DFT results

Calculations on Cd on Al's site in α-Al2O3 (R-3c) (charge -1, atom: Al with 6 O at 1.90 to 1.93 Å, 2.9 Å from the defect) with r2SCAN ΔSCF (remark: such values missed their lab check, which had only other elements) yield a change in aluminum 2p binding energy from its perfect-crystal value of -0.62 eV, an Al 2p initial-state CLS vs. defect-free bulk of -0.61 eV and a final-state term of the Al 2p CLS (referenced to the defect-free bulk) of -0.01 eV.
With HSE06 ΔSCF on r2SCAN geometries, we obtain for a complex of a nitrogen interstitial and a boron-for-aluminum substitution in wurtzite AlN (P6_3mc) (charge -1, atom: Al with 5 N at 1.85 to 2.16 Å, 2.2 Å from the defect) (remark: such values missed their lab check, which had only other elements) a change in aluminum 2p binding energy from its perfect-crystal value of -0.63 eV.
Calculations on an Al atom (bonded to 5 O at 1.81 to 1.94 Å; 5.3 Å into the amorphous Al2O3 from the interface) in a stack of amorphous Al2O3 on the (11-20) surface of ZnO with HSE06 ΔSCF (remark: atoms' shifts narrowly missed their lab check; one small model of the interface; the frozen core made Al's shifts 12% off in test molecules) yield an aluminum 2p binding energy minus its average over the interior of the amorphous Al2O3 layer of 0.02 eV.
With HSE06 ΔSCF on r2SCAN geometries, we obtain for a complex of oxygen at a substitutional site and aluminum at a substitutional site in C (Fd-3m) (charge -1, atom: Al with 1 O at 1.67 Å and 4 C at 1.79 to 2.23 Å, part of the defect) (remark: such values missed their lab check, which had only other elements) an Al 2p XPS chemical shift vs. Al on the C site (q = -1) of 1.10 eV.